Crystal; Space group; System; Method; Remark; Surface energy [J/m^2]
Hf6Al2N; Fm-3m; (111) surface, 10.0 Å film; HSE; doubtful: it includes the strain energy of another functional's geometry; 2.0